Simulation summary

[optB88-vdW//r2SCAN+rVV10] 2×1 reconstruction of Si(100) with one OH and one H coadsorbed on each dimer and OH at the same end of every dimer in a row, reaction Ru(dmbd)(CO)3 → Ru(dmbd)(CO)2* + CO (Ru(dmbd)(CO)3 = tricarbonyl(2,3-dimethylbutadiene)ruthenium), 1.18 nm² surface unit cell (remark: not checked against measurements): reaction energy (from the separated reactants to the adsorbed products) = 0.62 eV, reaction energy (from the separated reactants to the separated products) = 0.75 eV, desorption energy of the gaseous product = 0.14 eV
[transition-state theory on optB88-vdW//r2SCAN+rVV10] bare Ru(0001), H2 adsorbed on a full inhibitor layer of butanoic acid (bound by nPrCOOH → C4H7O2* + ½ H2; 6.3 per nm²), 1.57 nm² cell, gas at 10 Pa (remark: r2SCAN+rVV10 missed its lab check on layers' densities and losses): log10 of the equilibrium fractional coverage by the intact molecule, ignoring reactions (250 °C) = -8.4
[rev-vdW-DF2//r2SCAN+rVV10] amorphous Al₂O₃ with 7.2 OH per 100 Å² of surface, MoCl5 adsorbed on a full inhibitor layer of octylphosphonic acid (bound by OctPO3H2 → OctPO3H2*; 4.5 per nm²), less one molecule per cell,, 1.11 nm² surface unit cell (remark: not checked against measurements; one patch of a glass that a learned potential made; the reference layer relaxed to a lower form; the slab has a lower form): molecular adsorption energy (negative if bound) = -0.91 eV
[rev-vdW-DF2//r2SCAN+rVV10] clean NiAl(110), reaction HfCp(NMe2)3 → Hf(NMe2)3* + C5H5* (HfCp(NMe2)3 = (cyclopentadienyl)tris(dimethylamido)hafnium), 0.92 nm² surface unit cell (remark: r2SCAN+rVV10 missed its lab check on barriers; a lower path may exist; crowded by its periodic images): activation barrier (from the adsorbed state) = 1.95 eV, transition-state energy (relative to the separated reactants) = 0.69 eV
[transition-state theory on r2SCAN+rVV10] wurtzite CoO(0001) with 5.7 bridging OH per nm² (a model of cobalt's native oxide), reaction Mo(cht)(CO)3 → C10H7MoO3* + H* (by C-H scission, and then H2O leaves to the gas, taking the surface's OH with it; Mo(cht)(CO)3 = tricarbonyl(cycloheptatriene)molybdenum), 1.40 nm² cell, gas at 10 Pa (remark: this method missed its lab check on sticking probabilities; a lower path may exist): log10 of the reverse rate constant in s⁻¹ (250 °C) = 7.5, log10 of the reaction probability per collision (250 °C) = -7.2
[transition-state theory on r2SCAN+rVV10] clean Cu(111) surface, tricarbonyl(trimethylenemethane)ruthenium adsorbed on a full inhibitor layer of p-toluidine (bound by toluidine → C7H8N* + ½ H2; 4.0 per nm²), less one molecule per cell,, 1.48 nm² surface unit cell (remark: not checked against measurements; with estimated vibrations): Arrhenius activation energy of molecular desorption (250 °C) = 0.52 eV, log10 of the prefactor of molecular desorption in s⁻¹ (250 °C) = 17.6, log10 of the rate constant of molecular desorption in s⁻¹ (150 °C) = 11.3, log10 of the rate constant of molecular desorption in s⁻¹ (250 °C) = 12.5
[transition-state theory on optB88-vdW//r2SCAN+rVV10] amorphous SiO₂ with 4.1 OH per 100 Å² of surface, reaction O-H* + HfCl4 → O-HfCl3* + HCl at a full inhibitor layer of benzoic acid (bound by PhCOOH + OH* → C7H5O2* + H2O; 3.4 per nm²), 1.45 nm² periodic slab, gas held at 10 Pa (remark: not checked against measurements; one patch of a glass that a learned potential made; the slab has a lower form; with estimated vibrations): log10 of the net rate per site in s⁻¹, ignoring competing reactions (150 °C) = -10.0, log10 of the net rate per site in s⁻¹, ignoring competing reactions (250 °C) = -8.3, log10 of the net rate per site in s⁻¹, ignoring competing reactions (350 °C) = -7.1
[transition-state theory on rev-vdW-DF2//r2SCAN+rVV10] bare noncrystalline HfO₂, reaction [C6H5N]H* + HfCl4 → [C6H5N]HfCl3* + HCl at a full inhibitor layer of aniline (bound by aniline → C6H6N* + H*; 1.7 per nm²), less one molecule per cell,, 1.19 nm² periodic slab, gas held at 10 Pa (remark: not checked against measurements; from a constrained structure, not a true saddle; one patch of a glass that a learned potential made; the reference layer relaxed to a lower form; the true top may be higher; with estimated vibrations): Arrhenius activation energy of the reaction from the adsorbed state (250 °C) = 1.75 eV, log10 of the rate constant of the reaction from the adsorbed state in s⁻¹ (250 °C) = -3.7, log10 of the reaction probability per collision (250 °C) = 0.0
[transition-state theory on r2SCAN+rVV10] bare W(110), reaction HfCl4 → HfCl3* + Cl* at a full inhibitor layer of 1,2-ethanedithiol (bound by ethanedithiol → C2H5S2* + ½ H2; 3.4 per nm²), less one molecule per cell,, 1.48 nm² cell, gas at 10 Pa (remark: not checked against measurements; an unconfirmed saddle; with estimated vibrations): Arrhenius activation energy of the reaction from the adsorbed state (250 °C) = 0.41 eV, log10 of the prefactor of the reaction from the adsorbed state in s⁻¹ (250 °C) = 13.1, log10 of the rate constant of the reaction from the adsorbed state in s⁻¹ (250 °C) = 9.1, log10 of the reverse rate constant in s⁻¹ (250 °C) = 12.6, log10 of the forward rate per site in s⁻¹, ignoring the reverse reaction (250 °C) = 4.1
[r2SCAN+rVV10] TiN(111), with a full layer of O in the places of the next N, and H on one O in three, tetrakis(tert-butoxo)hafnium adsorbed, 1.62 nm² cell (remark: not checked against measurements; a lower, reacted state exists): molecular adsorption energy (negative if bound) = -1.73 eV
[r2SCAN+rVV10] a-Si₃N₄ slab terminated by NH₂ (4.3 nm⁻²) and NH (4.3 nm⁻²), reaction N-H* + Ir(acac)3 → N-Ir(acac)2* + Hacac (Ir(acac)3 = tris(acetylacetonato)iridium), 2.33 nm² surface unit cell (remark: this method missed its lab check on barriers; its edge-sharing tetrahedra may be unusually reactive; one patch of a glass that a learned potential made; the slab has a lower form): activation barrier (from the adsorbed state) = 1.77 eV, transition-state energy (relative to the separated reactants) = 0.69 eV
[HSE06-D3(BJ)//r2SCAN+rVV10] Si₀.₅Ge₀.₅(100) carrying OH on the Si and H on the Ge of each dimer, alternately on either side of the row, reaction Mo(CO)6 → Mo(CO)5* + CO, 1.22 nm² surface unit cell (remark: r2SCAN+rVV10 missed its lab check on barriers; one random arrangement of the alloy): activation barrier (from the adsorbed state) = 1.31 eV, transition-state energy (relative to the separated reactants) = 0.62 eV
[transition-state theory on optB88-vdW//r2SCAN+rVV10] clean CoSi₂(111) whose top three atomic planes are Si, Co and Si, in that order, Mo(CO)6 adsorbed, 1.10 nm² periodic slab, gas held at 10 Pa (remark: not checked against measurements; a lower, reacted state exists; includes a rearrangement of the surface; the adsorbed molecule has a nearly broken bond): log10 of the equilibrium fractional coverage by the intact molecule, ignoring reactions (250 °C) = -14.3
[optB88-vdW//r2SCAN+rVV10] (110)-oriented Mo with a (2×1) superstructure of O in threefold hollows (one O per two surface Mo atoms), MoO2Cl2 adsorbed on a full inhibitor layer of butanethiol (bound by BuSH → C4H9S* + ½ H2; 5.0 per nm²), less one molecule per cell,, 1.82 nm² surface unit cell (remark: not checked against measurements; the reference layer relaxed to a lower form): molecular adsorption energy (negative if bound) = -0.74 eV
[r2SCAN+rVV10] Cu₂O(100) model of the Cu native oxide, with 5.6 bridging OH sites per nm², reaction O-[C4H12NSi]* + HfCl4 → O-HfCl3* + [C4H12NSi]Cl at a full inhibitor layer of bis(dimethylamino)dimethylsilane (bound by SiMe2(NMe2)2 + H* → SiC4H12N* + C2H7N; 1.4 per nm²), less one molecule per cell,, 1.43 nm² surface unit cell: reacting Si-Cl distance at the transition state = 2.63 Å, reacting Hf-O distance at the transition state = 2.11 Å, reacting Si-O distance at the transition state = 2.05 Å, reacting Hf-Cl distance at the transition state = 2.41 Å
[transition-state theory on rev-vdW-DF2//r2SCAN+rVV10] clean Ir(111) surface, reaction MoO2Cl2 → MoO2Cl* + Cl* at a full inhibitor layer of butanethiol (bound by BuSH → C4H9S* + ½ H2; 5.7 per nm²), less one molecule per cell,, 1.59 nm² periodic slab, gas held at 10 Pa (remark: not checked against measurements; from a constrained structure, not a true saddle; the adsorbed precursor is ionized, so this holds only at about one per cell; the top may be a constrained point on the way into the layer; with estimated vibrations): Arrhenius activation energy of the reaction from the adsorbed state (400 °C) = 0.61 eV, log10 of the rate constant of the reaction from the adsorbed state in s⁻¹ (400 °C) = 7.6, log10 of the forward rate per site in s⁻¹, ignoring the reverse reaction (400 °C) = 0.3